Relaxed structures from a DFT study of N on O's site next to P on Si's site in HfSiO4 (I41/amd)

They can include metastable forms and reference structures, such as a clean host or a free molecule. Learned potentials proposed many of the starting structures, and made any amorphous part.

A periodic cell (Hf30NO119PSi29, charge +1, net moment 1 μB), relaxed in HSE06:
180
Lattice="9.8859 3.2953 8.9375 3.2953 -9.8859 -8.9375 -3.2953 9.8859 -8.9375" pbc="T T T"
O 0 1.215 -15.975
Si 0 0.005 -14.894
O 1.214 -3.287 -14.482
O 1.213 0.009 -13.819
Hf 3.292 -0.007 -13.406
Si -0.018 3.297 -13.404
O 3.298 -2.082 -12.989
O 3.298 2.087 -12.999
O -0.004 2.087 -12.327
O -0.006 4.509 -12.331
Si 3.295 -3.295 -11.914
Hf 0.001 0.009 -11.913
Si 3.296 3.296 -11.916
O 2.085 0.005 -11.501
O 4.514 0.006 -11.504
O -2.087 6.596 -11.507
O 4.536 3.292 -10.87
O 2.081 -3.292 -10.838
O 4.508 -3.301 -10.838
O 2.093 3.292 -10.833
Si 3.288 -6.592 -10.432
Si 3.299 0.003 -10.427
Hf -0.003 3.299 -10.425
Hf 6.59 3.285 -10.379
O 6.593 -1.231 -10.01
O -0.008 1.218 -10.001
O 6.593 1.199 -10.015
O 0 5.378 -10.014
O 3.283 -7.808 -9.358
O 3.287 -5.382 -9.353
O 3.3 -1.21 -9.352
O 3.305 1.216 -9.352
O 3.301 5.372 -9.358
Hf 3.294 -3.296 -8.937
Si 6.596 -0.012 -8.937
Hf 3.286 3.294 -8.93
Si 0 6.591 -8.938
Hf -3.288 9.887 -8.93
O 1.209 -3.287 -8.522
O 5.378 -3.307 -8.521
O 1.21 3.294 -8.522
O 5.379 3.29 -8.521
O 7.801 3.293 -8.521
O 5.373 -6.596 -7.853
O 1.215 0.005 -7.852
O 5.384 -0.007 -7.862
O 7.807 -0.008 -7.861
O -1.213 6.59 -7.862
O 1.214 6.592 -7.863
Hf 3.276 -6.59 -7.459
Hf 3.312 -0.002 -7.454
Hf 3.293 6.59 -7.452
Si 6.591 -3.302 -7.445
Si -0.004 3.295 -7.446
Si 6.59 3.291 -7.439
O 3.29 -4.51 -7.036
O 3.295 -2.083 -7.036
O 3.293 2.08 -7.036
O 9.888 2.088 -7.035
O 3.293 4.504 -7.037
O 6.593 -4.516 -6.367
O 6.588 -2.088 -6.372
O -0.006 2.08 -6.369
O 6.592 2.078 -6.37
O 0.001 4.507 -6.371
O 6.588 4.506 -6.371
O -0.002 8.677 -6.369
Si 3.293 -3.296 -5.96
Hf 6.596 -0.003 -5.957
Si 3.295 3.292 -5.958
Hf 0.001 6.591 -5.96
Hf 6.583 6.589 -5.965
Hf 6.531 -6.589 -5.945
Hf 0.056 0.004 -5.946
O 4.505 6.582 -5.552
O 8.664 6.59 -5.551
O 4.493 -6.591 -5.544
O 2.094 -0.001 -5.542
O 4.513 0 -5.545
O 8.676 0.008 -5.545
O 2.082 6.582 -5.547
O 2.08 -3.293 -4.885
O 4.506 -3.298 -4.884
O 8.673 -3.274 -4.889
O 2.081 3.289 -4.882
O 4.507 3.289 -4.883
O 8.674 3.3 -4.882
O 2.082 9.868 -4.88
Hf 6.584 -3.289 -4.47
Si 3.309 -0.002 -4.464
Si 9.888 0.023 -4.472
Hf 0.003 3.304 -4.471
Hf 6.59 3.294 -4.471
Si 3.294 6.563 -4.474
O 6.58 -5.379 -4.057
O 6.593 -1.211 -4.054
O 0.008 1.213 -4.058
O 6.592 1.213 -4.053
O -0.002 5.38 -4.055
O 6.587 5.377 -4.057
O 6.584 7.802 -4.056
O 9.885 -5.354 -3.511
O 3.297 -1.215 -3.391
O 9.886 -1.19 -3.392
O 3.295 1.208 -3.387
O 9.888 1.227 -3.388
O 3.295 5.358 -3.392
O 3.296 7.772 -3.393
Hf 3.294 -3.295 -2.979
Hf 9.884 -3.228 -2.996
Si 6.592 0.002 -2.978
Hf 3.293 3.285 -2.976
Si 6.587 6.589 -2.981
Hf 3.295 9.811 -2.978
O 5.379 -3.296 -2.568
O 7.806 -3.297 -2.573
O 11.962 -3.295 -2.574
O 1.21 3.293 -2.564
O 5.375 3.291 -2.568
O 7.805 3.298 -2.568
O 5.372 9.896 -2.567
O 1.2 -0.001 -1.896
O 5.379 -0.001 -1.9
O 7.803 0.003 -1.9
O 5.377 6.586 -1.901
O 7.8 6.591 -1.903
Si 6.593 -3.299 -1.494
Hf 3.296 -0.004 -1.486
Hf 9.886 0.018 -1.48
Si 6.59 3.295 -1.503
Hf 3.294 6.567 -1.481
Si 6.588 9.893 -1.492
O 9.882 -4.503 -1.12
O 3.293 -2.082 -1.075
O 9.881 -2.076 -1.083
O 3.302 2.076 -1.063
O 9.877 2.092 -1.062
O 3.303 4.496 -1.063
O 6.593 -2.086 -0.417
O 6.591 2.089 -0.413
O 6.589 4.502 -0.415
O 6.588 8.678 -0.42
O 6.585 11.105 -0.415
Si 9.879 -3.302 -0.019
Hf 6.59 -0.01 -0.002
Si 3.297 3.286 0.015
Si 9.882 3.303 0.015
Hf 6.589 6.604 -0.007
O 2.085 0.003 0.418
O 4.511 0.003 0.418
O 8.669 0.011 0.418
O 4.51 6.579 0.418
O 8.669 6.59 0.415
O 8.67 -3.305 1.061
O 11.089 -3.308 1.06
O 4.505 3.291 1.11
O 8.674 3.299 1.109
Hf 6.589 3.3 1.428
Si 3.299 0.003 1.493
Si 9.883 0.006 1.492
Hf 6.593 9.891 1.488
O 6.592 -1.199 1.895
O 6.59 1.243 1.928
O 6.59 5.364 1.913
O 6.59 7.801 1.889
O 9.886 -1.211 2.562
O 3.303 1.219 2.57
O 9.878 1.22 2.57
Si 6.59 0.006 2.981
Si 6.589 6.597 2.971
O 5.408 3.338 3.469
O 7.771 3.337 3.469
O 7.801 6.613 4.049
O 7.804 -0.018 4.057
P 6.589 3.361 4.442
Hf 9.889 -0.007 4.468
O 9.881 2.089 4.876
N 6.589 2.114 5.493
Si 9.884 3.297 5.958
O 8.644 3.293 7.004

A periodic cell (Hf30NO119PSi29), relaxed in HSE06:
180
Lattice="9.8859 3.2953 8.9375 3.2953 -9.8859 -8.9375 -3.2953 9.8859 -8.9375" pbc="T T T"
O -0.005 1.209 -15.971
O 1.212 -3.289 -14.479
O 1.207 -0.005 -13.814
Hf 3.288 0.007 -13.409
Si 0.002 3.293 -13.404
O 3.296 -2.079 -12.992
O 3.265 2.074 -12.975
O -0.001 2.082 -12.321
O 0 4.505 -12.326
Si 3.294 -3.291 -11.916
Si 3.291 3.295 -11.915
O 2.076 -0.007 -11.495
O 4.509 0.006 -11.506
O -2.084 6.586 -11.503
O 4.521 3.295 -10.853
O 2.08 -3.29 -10.84
O 4.508 -3.292 -10.842
O 2.088 3.293 -10.825
Si 3.291 -6.591 -10.427
Si 3.295 0 -10.429
Hf -0.001 3.294 -10.422
Hf 6.597 3.296 -10.411
O 6.591 -1.209 -10.024
O -0.022 1.211 -9.993
O 6.59 1.214 -10.044
O 0.003 5.377 -10.012
O 3.292 -7.806 -9.354
O 3.289 -5.376 -9.355
O 3.298 -1.211 -9.352
O 3.297 1.213 -9.353
O 3.298 5.376 -9.356
Si 6.591 0.007 -8.951
Hf 3.296 -3.297 -8.938
Hf 3.292 3.295 -8.938
Si 0 6.59 -8.937
O 1.213 -3.29 -8.521
O 5.378 -3.292 -8.527
O 1.214 3.291 -8.515
O 5.382 3.295 -8.528
O 7.799 3.294 -8.527
O 5.365 -6.591 -7.873
O 1.207 0.001 -7.854
O 5.379 0.01 -7.875
O 7.802 0.012 -7.873
O -1.213 6.59 -7.861
O 1.213 6.588 -7.862
Hf 3.297 -0.001 -7.455
Hf 3.297 6.59 -7.454
Hf 3.304 -6.591 -7.44
Si 6.59 -3.294 -7.449
Si -0.001 3.295 -7.443
Si 6.59 3.295 -7.444
O 3.293 -4.506 -7.036
O 3.295 -2.081 -7.035
O 3.297 2.081 -7.035
O 9.883 2.083 -7.033
O 3.298 4.506 -7.037
O 6.583 -4.5 -6.37
O 6.592 -2.076 -6.379
O -0.004 2.083 -6.363
O 6.59 2.082 -6.372
O -0.001 4.508 -6.368
O 6.59 4.507 -6.372
O 0.002 8.67 -6.373
Si 3.295 -3.295 -5.959
Hf 6.592 0 -5.962
Si 3.296 3.295 -5.96
Si 9.882 3.294 -5.954
Hf 0 6.593 -5.957
Hf 6.594 6.588 -5.962
Hf 6.628 -6.59 -5.948
Hf 0.024 0 -5.939
O 4.51 -0.003 -5.55
O 4.502 -6.594 -5.545
O 2.088 -0.001 -5.547
O 8.673 0.007 -5.545
O 2.083 6.586 -5.545
O 4.51 6.59 -5.55
O 8.669 6.588 -5.539
O 2.083 -3.297 -4.883
O 4.506 -3.291 -4.882
O 8.678 -3.294 -4.881
O 2.083 3.296 -4.885
O 4.508 3.295 -4.884
O 8.67 3.295 -4.877
O 2.087 9.885 -4.881
Hf 6.587 -3.302 -4.473
Si 3.302 -0.003 -4.469
Si 9.885 0.009 -4.469
Hf 0.003 3.299 -4.466
Hf 6.589 3.295 -4.462
Si 3.297 6.586 -4.474
O 6.594 -1.215 -4.058
O 6.589 1.21 -4.056
O -0.004 5.38 -4.053
O 6.588 5.378 -4.055
O 6.589 7.803 -4.055
O 6.561 -5.369 -4.038
O 0.02 1.214 -4.048
O 9.915 -5.425 -3.443
O 3.295 -1.214 -3.394
O 9.885 -1.209 -3.395
O 3.298 1.211 -3.397
O 9.882 1.214 -3.384
O 3.297 5.378 -3.395
O 3.296 7.802 -3.397
Hf 3.298 -3.299 -2.978
Hf 9.886 -3.27 -2.996
Si 0.005 0 -2.973
Si 6.591 -0.003 -2.981
Hf 3.294 3.293 -2.982
Hf 9.878 3.298 -2.966
Si 6.59 6.59 -2.979
Hf 3.294 9.863 -2.997
O 5.38 -3.288 -2.565
O 7.809 -3.301 -2.569
O 11.964 -3.301 -2.568
O 1.208 3.299 -2.567
O 5.373 3.294 -2.565
O 7.795 3.295 -2.561
O 5.375 9.892 -2.568
O 1.214 -0.001 -1.895
O 5.378 -0.005 -1.906
O 7.804 -0.003 -1.904
O 5.375 6.594 -1.906
O 7.802 6.591 -1.902
Si 6.594 -3.295 -1.493
Hf 3.298 -0.001 -1.489
Hf 9.884 0.007 -1.482
Si 6.582 3.295 -1.481
Hf 3.296 6.585 -1.488
Si 6.588 9.886 -1.49
O 9.888 -4.508 -1.105
O 3.294 -2.084 -1.075
O 9.89 -2.084 -1.085
O 3.284 2.081 -1.085
O 9.861 2.086 -1.055
O 3.284 4.507 -1.084
O 6.596 -2.085 -0.415
O 6.58 2.077 -0.415
O 6.578 4.512 -0.414
O 6.587 8.675 -0.414
O 6.59 11.101 -0.416
Si 9.89 -3.301 -0.011
Hf 0.006 0.002 0.004
Hf 6.593 0.004 0
Si 3.277 3.293 -0.008
Si 9.859 3.297 0.027
Hf 6.593 6.586 0
O 2.084 -0.003 0.415
O 4.509 0.002 0.415
O 8.678 -0.009 0.413
O 4.507 6.588 0.412
O 8.677 6.6 0.414
O 8.676 -3.305 1.064
O 11.1 -3.305 1.068
O 4.497 3.294 1.053
O 8.665 3.296 1.132
Si 3.296 -0.001 1.492
Si 9.886 0.001 1.493
Hf 6.544 3.295 1.527
Hf 6.59 9.888 1.486
O 6.587 -1.22 1.906
O 6.623 1.199 1.893
O 6.623 5.393 1.893
O 6.585 7.812 1.907
O 9.887 -1.214 2.565
O 3.288 1.206 2.57
O 9.883 1.211 2.573
Si 6.593 -0.003 2.976
Si 6.593 6.594 2.975
N 5.398 3.296 3.412
O 7.81 3.296 3.52
O 7.802 -0.005 4.059
O 7.802 6.596 4.059
P 6.555 3.296 4.446
Hf 9.891 -0.004 4.471
O 9.906 2.081 4.89
O 6.619 2.131 5.494
O 8.672 3.295 7.033

A periodic cell (Hf30NO119PSi29, charge -2), relaxed in HSE06:
180
Lattice="9.8859 3.2953 8.9375 3.2953 -9.8859 -8.9375 -3.2953 9.8859 -8.9375" pbc="T T T"
O 0 1.205 -15.973
O 1.215 -3.301 -14.479
O 1.202 -0.035 -13.825
Hf 3.276 0.026 -13.412
Si 0.013 3.301 -13.422
O 3.3 -2.087 -12.995
O 3.128 2.038 -12.999
O 0.02 2.083 -12.355
O 0.026 4.514 -12.345
Si 3.517 3.296 -11.976
Si 3.298 -3.3 -11.923
Hf 0.009 -0.003 -11.928
O 2.083 -0.041 -11.501
O 4.504 0.026 -11.495
O -2.086 6.583 -11.501
O 2.181 3.299 -10.868
O 2.084 -3.305 -10.848
O 4.513 -3.306 -10.85
O 4.506 3.301 -10.614
Hf 0.103 3.296 -10.467
Si 3.289 -6.594 -10.431
Si 3.291 -0.003 -10.42
Hf 6.606 3.295 -10.327
O 0.062 1.215 -10.059
O 6.578 -1.207 -10.013
O 6.615 1.211 -9.982
O 0.02 5.382 -10.022
O 3.283 -7.807 -9.354
O 3.282 -5.378 -9.36
O 3.316 -1.229 -9.363
O 3.287 1.193 -9.328
O 3.272 5.403 -9.323
Si 0.045 0.002 -8.98
Hf 3.298 -3.294 -8.946
Si 6.59 -0.01 -8.921
Hf 3.292 3.296 -8.93
Si -0.001 6.588 -8.941
O 1.215 -3.307 -8.532
O 5.38 -3.287 -8.54
O 1.217 3.306 -8.539
O 7.824 3.293 -8.478
O 5.4 3.299 -8.434
O 5.358 -6.589 -7.913
O 1.249 -0.011 -7.907
O 7.806 -0.012 -7.853
O -1.215 6.583 -7.867
O 1.208 6.6 -7.86
O 5.38 0.002 -7.846
Si 6.592 -3.284 -7.461
Si 0.003 3.306 -7.461
Hf 3.298 -6.59 -7.449
Hf 3.278 0.004 -7.431
Si 6.617 3.295 -7.39
Hf 3.294 6.597 -7.446
O 3.291 -4.503 -7.04
O 3.294 -2.086 -7.044
O 3.299 2.085 -7.014
O 9.886 2.073 -7.036
O 3.292 4.521 -7.01
O 6.559 -4.494 -6.395
O 6.591 -2.076 -6.381
O 0.026 2.107 -6.38
O 0.002 4.519 -6.382
O -0.006 8.66 -6.384
O 6.623 2.077 -6.33
O 6.621 4.514 -6.33
Hf 6.589 -6.591 -6.012
Si 3.284 -3.291 -5.964
Si 9.88 3.286 -5.963
Hf 0 6.591 -5.955
Hf 6.59 -0.009 -5.942
Si 3.301 3.301 -5.948
Hf 6.592 6.598 -5.939
O 4.474 -6.586 -5.599
O 2.098 -0.004 -5.555
O 4.524 -0.005 -5.525
O 8.675 -0.006 -5.542
O 2.08 6.591 -5.537
O 4.51 6.597 -5.534
O 8.661 6.6 -5.533
O 2.074 -3.304 -4.886
O 4.49 -3.263 -4.885
O 8.664 -3.308 -4.877
O 2.09 3.307 -4.869
O 4.517 3.299 -4.874
O 8.674 3.294 -4.88
O 2.071 9.898 -4.877
Hf 6.568 -3.324 -4.477
Si 3.287 0 -4.475
Si 9.886 -0.016 -4.469
Hf -0.003 3.275 -4.478
Si 3.294 6.602 -4.465
Hf 6.598 3.297 -4.429
O 6.422 -5.332 -4.061
O 6.597 -1.218 -4.054
O -0.004 5.369 -4.057
O 6.592 7.815 -4.054
P 8.871 -6.591 -4.033
O 0.003 1.227 -4.041
O 6.595 1.209 -4.036
O 6.596 5.388 -4.038
O 3.282 -1.209 -3.388
O 9.882 -1.23 -3.394
O 3.297 1.213 -3.396
O 9.88 1.198 -3.399
O 3.305 5.388 -3.393
O 3.285 7.817 -3.391
O 9.747 -5.42 -3.335
Hf 3.293 -3.293 -2.981
Hf 9.872 -3.323 -2.977
Si 6.589 -0.012 -2.973
Hf 3.301 3.297 -2.977
Si 6.618 6.607 -2.969
Hf 3.283 9.913 -2.975
O 5.362 -3.251 -2.551
O 7.791 -3.318 -2.553
O 11.957 -3.309 -2.563
O 1.209 3.3 -2.564
O 5.387 3.295 -2.556
O 7.811 3.297 -2.558
O 5.368 9.894 -2.557
O 1.197 0.004 -1.91
O 5.37 -0.016 -1.909
O 7.807 -0.017 -1.906
O 5.392 6.614 -1.908
O 7.843 6.61 -1.915
Si 6.577 -3.286 -1.479
Hf 3.288 0 -1.502
Hf 9.883 -0.004 -1.497
Si 6.6 3.296 -1.459
Hf 3.309 6.595 -1.494
Si 6.587 9.882 -1.489
O 3.276 -2.082 -1.075
O 9.879 -2.088 -1.076
O 3.289 2.082 -1.095
O 9.918 2.075 -1.111
O 3.297 4.511 -1.095
O 9.912 -4.506 -1.045
O 6.598 -2.07 -0.406
O 6.597 2.055 -0.439
O 6.597 4.538 -0.441
O 6.589 8.675 -0.409
O 6.589 11.098 -0.416
Si 9.889 -3.285 0.015
Hf 0.01 -0.003 -0.009
Hf 6.589 0.025 0.007
Si 3.307 3.296 -0.015
Hf 6.618 6.567 -0.003
O 2.077 -0.012 0.4
O 4.498 -0.015 0.402
O 8.682 -0.008 0.403
O 4.509 6.608 0.401
O 8.69 6.601 0.397
O 8.702 3.308 0.972
O 8.675 -3.299 1.087
O 11.099 -3.282 1.089
O 4.503 3.294 1.051
Si 3.289 -0.014 1.479
Si 9.888 -0.007 1.484
Hf 6.591 9.873 1.489
Hf 6.658 3.298 1.672
O 6.587 -1.228 1.93
O 6.597 1.171 1.877
O 6.601 5.42 1.874
O 6.595 7.819 1.928
O 3.26 1.195 2.543
O 9.874 -1.219 2.56
O 9.9 1.194 2.559
Hf 9.779 3.298 2.939
Si 6.584 0.005 2.988
Si 6.586 6.585 2.986
O 7.902 3.295 3.261
N 5.354 3.296 3.358
O 7.789 0.01 4.074
O 7.793 6.58 4.071
Hf 9.876 0.022 4.463
O 9.888 2.068 4.9
O 6.452 2.124 5.603
Si 9.86 3.296 5.946
O 8.664 3.294 7.049

A periodic cell (Hf30NO119PSi29, charge +1, net moment 1 μB), relaxed in DD-r2SCAN (26.9% exact exchange):
180
Lattice="9.8282 3.2761 8.9057 3.2761 -9.8282 -8.9057 -3.2761 9.8282 -8.9057" pbc="T T T"
O 0 1.21 -15.913
Si 0 0.005 -14.841
O 1.209 -3.268 -14.427
O 1.209 0.009 -13.774
Hf 3.274 -0.007 -13.359
Si -0.017 3.278 -13.356
O 3.279 -2.068 -12.939
O 3.283 2.074 -12.948
O -0.003 2.073 -12.287
O -0.006 4.485 -12.291
Si 3.276 -3.276 -11.871
Hf 0.001 0.009 -11.87
Si 3.277 3.277 -11.874
O 2.072 0.006 -11.456
O 4.49 0.007 -11.459
O -2.073 6.559 -11.462
O 2.068 -3.273 -10.804
O 4.484 -3.281 -10.804
O 2.079 3.273 -10.799
O 4.511 3.274 -10.835
Si 3.27 -6.553 -10.394
Si 3.28 0.003 -10.39
Hf -0.002 3.28 -10.388
Hf 6.552 3.266 -10.341
O 6.555 -1.225 -9.971
O -0.008 1.213 -9.961
O 6.555 1.194 -9.976
O 0 5.345 -9.974
O 3.265 -7.764 -9.329
O 3.269 -5.348 -9.323
O 3.281 -1.205 -9.323
O 3.286 1.211 -9.322
O 3.282 5.339 -9.328
Hf 3.275 -3.276 -8.905
Si -0.003 0.008 -8.891
Si 6.558 -0.012 -8.905
Hf 3.268 3.276 -8.898
Si 0 6.552 -8.906
Hf -3.268 9.829 -8.898
O 1.204 -3.267 -8.488
O 5.346 -3.288 -8.487
O 1.205 3.275 -8.487
O 5.347 3.272 -8.486
O 7.758 3.275 -8.487
O 5.34 -6.558 -7.828
O 1.21 0.005 -7.827
O 5.351 -0.007 -7.838
O 7.764 -0.008 -7.837
O -1.207 6.552 -7.838
O 1.209 6.554 -7.839
Hf 3.258 -6.551 -7.431
Si 6.553 -3.282 -7.419
Hf 3.292 -0.002 -7.427
Si -0.004 3.276 -7.42
Si 6.552 3.273 -7.412
Hf 3.275 6.552 -7.425
O 3.272 -4.485 -7.007
O 3.277 -2.069 -7.007
O 3.274 2.066 -7.007
O 9.831 2.074 -7.005
O 3.274 4.48 -7.008
O 6.55 -2.074 -6.353
O -0.006 2.066 -6.351
O 6.555 2.064 -6.351
O 0.002 4.483 -6.353
O 6.55 4.482 -6.352
O -0.002 8.624 -6.351
O 6.555 -4.491 -6.349
Hf 6.497 -6.551 -5.924
Si 3.274 -3.277 -5.939
Hf 0.053 0.004 -5.925
Hf 6.558 -0.003 -5.936
Si 3.276 3.273 -5.937
Hf 0.001 6.553 -5.939
Hf 6.546 6.551 -5.944
O 4.47 -6.552 -5.519
O 2.08 -0.001 -5.518
O 4.489 0 -5.522
O 8.625 0.008 -5.521
O 2.069 6.543 -5.524
O 4.481 6.543 -5.528
O 8.613 6.552 -5.527
O 2.067 -3.273 -4.871
O 4.481 -3.279 -4.87
O 8.621 -3.255 -4.875
O 2.068 3.269 -4.869
O 4.483 3.27 -4.87
O 8.622 3.281 -4.868
O 2.068 9.807 -4.867
Hf 6.546 -3.269 -4.454
Si 9.831 0.023 -4.455
Hf 0.004 3.285 -4.455
Hf 6.552 3.275 -4.455
Si 3.276 6.524 -4.459
Si 3.289 -0.003 -4.448
O 6.543 -5.346 -4.039
O 6.555 -1.206 -4.035
O 0.007 1.208 -4.04
O 6.554 1.208 -4.035
O -0.001 5.347 -4.036
O 6.549 5.344 -4.039
O 6.547 7.759 -4.037
O 9.828 -5.318 -3.504
O 3.278 -1.209 -3.383
O 9.829 -1.184 -3.384
O 3.276 1.202 -3.379
O 9.831 1.222 -3.38
O 3.276 5.325 -3.384
O 3.277 7.727 -3.384
Hf 3.275 -3.276 -2.968
Hf 9.827 -3.21 -2.985
Si 6.554 0.002 -2.967
Hf 3.274 3.265 -2.965
Si 6.55 6.55 -2.97
Hf 3.277 9.751 -2.967
O 5.347 -3.277 -2.555
O 7.763 -3.278 -2.56
O 11.891 -3.276 -2.561
O 1.205 3.274 -2.551
O 5.343 3.272 -2.555
O 7.761 3.279 -2.555
O 5.339 9.839 -2.554
O 1.195 -0.001 -1.893
O 5.347 0 -1.897
O 7.76 0.003 -1.897
O 5.344 6.548 -1.899
O 7.757 6.552 -1.9
Si 6.555 -3.279 -1.489
Hf 3.277 -0.004 -1.481
Hf 9.829 0.018 -1.475
Si 6.552 3.275 -1.497
Hf 3.275 6.528 -1.476
Si 6.55 9.836 -1.487
O 9.825 -4.479 -1.112
O 3.275 -2.068 -1.068
O 9.824 -2.062 -1.075
O 3.283 2.062 -1.055
O 9.82 2.079 -1.055
O 3.285 4.471 -1.055
O 6.555 -2.072 -0.42
O 6.553 2.075 -0.415
O 6.551 4.478 -0.417
O 6.55 8.626 -0.423
O 6.546 11.042 -0.418
Si 9.822 -3.282 -0.019
Hf 6.552 -0.009 -0.002
Si 3.278 3.266 0.015
Hf 6.551 6.565 -0.007
O 2.071 0.004 0.42
O 4.487 0.003 0.421
O 8.617 0.011 0.42
O 4.486 6.54 0.421
O 8.617 6.551 0.418
O 8.618 -3.286 1.054
O 11.027 -3.289 1.053
O 4.48 3.272 1.102
O 8.623 3.28 1.101
Hf 6.551 3.281 1.424
Si 3.28 0.003 1.488
Si 9.826 0.006 1.487
Hf 6.554 9.833 1.483
O 6.554 -1.194 1.891
O 6.552 1.238 1.927
O 6.552 5.332 1.911
O 6.552 7.758 1.886
O 9.829 -1.206 2.549
O 3.286 1.214 2.557
O 9.819 1.215 2.557
Si 6.552 0.005 2.971
Si 6.551 6.56 2.96
O 5.374 3.322 3.459
O 7.728 3.322 3.459
O 7.761 -0.021 4.038
O 7.758 6.574 4.03
P 6.551 3.346 4.423
Hf 9.831 -0.007 4.452
O 9.82 2.075 4.863
N 6.551 2.101 5.465
Si 9.826 3.279 5.937
O 8.592 3.275 6.976

A periodic cell (Hf30NO119PSi29), relaxed in DD-r2SCAN (26.9% exact exchange):
180
Lattice="9.8282 3.2761 8.9057 3.2761 -9.8282 -8.9057 -3.2761 9.8282 -8.9057" pbc="T T T"
O -0.005 1.204 -15.91
O 1.207 -3.27 -14.424
O 1.202 -0.006 -13.769
Hf 3.269 0.007 -13.361
Si 0.003 3.273 -13.356
O 3.278 -2.066 -12.942
O 3.244 2.06 -12.925
O 0 2.068 -12.281
O 0.001 4.481 -12.286
Si 3.275 -3.272 -11.873
Si 3.271 3.276 -11.872
O 4.485 0.006 -11.461
O -2.07 6.547 -11.457
O 2.062 -0.008 -11.45
O 2.067 -3.271 -10.805
O 4.483 -3.273 -10.808
O 2.074 3.274 -10.789
O 4.497 3.276 -10.82
Si 3.273 -6.553 -10.389
Si 3.276 0 -10.392
Hf 0 3.275 -10.385
Hf 6.559 3.277 -10.374
O 6.553 -1.204 -9.984
O -0.022 1.206 -9.954
O 6.552 1.208 -10.004
O 0.003 5.344 -9.973
O 3.273 -7.762 -9.324
O 3.27 -5.343 -9.325
O 3.28 -1.206 -9.322
O 3.278 1.208 -9.324
O 3.28 5.343 -9.327
Hf 3.277 -3.278 -8.906
Si 6.553 0.006 -8.919
Hf 3.274 3.276 -8.906
Si 0 6.551 -8.905
O 1.208 -3.271 -8.486
O 5.346 -3.273 -8.493
O 1.209 3.272 -8.48
O 5.349 3.275 -8.494
O 7.756 3.275 -8.492
O 5.332 -6.553 -7.849
O 1.201 0.001 -7.83
O 5.346 0.01 -7.85
O 7.759 0.012 -7.849
O 1.208 6.55 -7.838
O -1.207 6.551 -7.837
Hf 3.284 -6.553 -7.413
Si 6.551 -3.275 -7.422
Hf 3.278 -0.001 -7.428
Si -0.001 3.275 -7.416
Si 6.552 3.275 -7.417
Hf 3.278 6.552 -7.427
O 3.274 -4.481 -7.007
O 3.277 -2.067 -7.005
O 3.278 2.067 -7.006
O 9.825 2.069 -7.004
O 3.279 4.482 -7.008
O 6.543 -4.476 -6.351
O 6.555 -2.063 -6.36
O 6.551 2.068 -6.353
O 6.552 4.482 -6.353
O 0.003 8.618 -6.354
O -0.004 2.069 -6.344
O -0.001 4.483 -6.348
Hf 6.587 -6.552 -5.927
Si 3.276 -3.275 -5.938
Hf 0.023 0 -5.918
Hf 6.554 0 -5.94
Si 3.278 3.275 -5.939
Si 9.825 3.275 -5.932
Hf 6.556 6.55 -5.94
Hf 0 6.554 -5.935
O 4.478 -6.555 -5.521
O 2.075 -0.001 -5.523
O 4.486 -0.003 -5.526
O 8.621 0.007 -5.521
O 2.069 6.548 -5.521
O 8.617 6.55 -5.515
O 4.485 6.552 -5.525
O 2.069 -3.278 -4.869
O 4.481 -3.271 -4.868
O 8.626 -3.276 -4.868
O 2.07 3.277 -4.871
O 4.484 3.276 -4.87
O 8.618 3.276 -4.864
O 2.073 9.83 -4.868
Hf 6.549 -3.282 -4.457
Si 3.283 -0.003 -4.453
Si 9.827 0.008 -4.453
Si 3.278 6.548 -4.458
Hf 0.004 3.279 -4.45
Hf 6.55 3.275 -4.446
O 6.52 -5.336 -4.019
O 6.556 -1.21 -4.039
O 0.021 1.208 -4.029
O 6.551 1.205 -4.037
O -0.004 5.347 -4.034
O 6.55 5.345 -4.036
O 6.55 7.759 -4.036
O 9.86 -5.392 -3.433
O 3.276 -1.209 -3.385
O 9.828 -1.204 -3.387
O 3.279 1.206 -3.389
O 9.825 1.209 -3.376
O 3.278 5.346 -3.387
O 3.277 7.759 -3.389
Hf 3.279 -3.279 -2.967
Hf 9.829 -3.254 -2.985
Si 0.006 -0.001 -2.963
Si 6.553 -0.004 -2.97
Hf 3.275 3.275 -2.971
Hf 9.821 3.278 -2.955
Si 6.552 6.552 -2.968
Hf 3.275 9.808 -2.986
O 5.347 -3.268 -2.551
O 7.766 -3.282 -2.556
O 11.893 -3.282 -2.555
O 1.203 3.28 -2.554
O 5.34 3.275 -2.552
O 5.342 9.834 -2.555
O 7.751 3.276 -2.548
O 1.209 -0.001 -1.892
O 5.345 -0.005 -1.903
O 7.761 -0.003 -1.901
O 5.342 6.555 -1.903
O 7.758 6.553 -1.899
Si 6.556 -3.276 -1.487
Hf 3.279 -0.001 -1.484
Hf 9.827 0.007 -1.477
Si 6.544 3.276 -1.476
Hf 3.277 6.547 -1.483
Si 6.55 9.829 -1.485
O 9.83 -4.483 -1.096
O 3.275 -2.07 -1.067
O 9.833 -2.071 -1.077
O 3.265 2.067 -1.077
O 3.265 4.482 -1.076
O 9.804 2.072 -1.048
O 6.558 -2.071 -0.417
O 6.542 2.064 -0.417
O 6.541 4.487 -0.417
O 6.548 8.622 -0.417
O 6.552 11.038 -0.418
Si 9.832 -3.281 -0.011
Hf 0.006 0.002 0.005
Hf 6.556 0.004 0
Si 3.259 3.274 -0.008
Si 9.801 3.277 0.027
Hf 6.556 6.548 0
O 2.071 -0.003 0.418
O 4.485 0.003 0.418
O 8.626 -0.01 0.415
O 4.483 6.549 0.415
O 8.625 6.562 0.417
O 4.472 3.275 1.046
O 8.624 -3.285 1.057
O 11.037 -3.285 1.061
O 8.612 3.277 1.124
Si 3.277 -0.001 1.486
Si 9.829 0.001 1.488
Hf 6.506 3.276 1.521
Hf 6.552 9.83 1.482
O 6.549 -1.215 1.904
O 6.587 1.193 1.89
O 6.587 5.359 1.889
O 6.547 7.768 1.904
O 9.83 -1.209 2.552
O 3.268 1.201 2.556
O 9.825 1.206 2.56
Si 6.555 -0.002 2.965
Si 6.555 6.555 2.965
N 5.366 3.277 3.406
O 7.769 3.276 3.514
O 7.759 -0.004 4.041
O 7.758 6.557 4.041
P 6.519 3.277 4.432
Hf 9.833 -0.004 4.455
O 9.849 2.067 4.877
O 6.583 2.117 5.472
O 8.62 3.275 7.004
